DFT results

r2SCAN meta-GGA predicts that an extra C atom in amorphous Ta4N5 (in one cell, at the highest saddle of the easiest endless path, with nearby atoms N 1.44, Ta 2.03, Ta 2.16, Ta 2.26, Ta 2.44 Å away, without zero-point energy) (remark: not checked against measurements; a cell of the glass isn't fully settled; the settled glass's own saddles weren't calculated, which makes the barrier unsure; a most stable site has a host atom moved to another place, and a lower one may have been missed; an unconverged hop may be higher; for H in metallic glasses such barriers are mostly above the measured ones; a learned potential made the glass) has an activation energy for diffusion of 3.71 eV.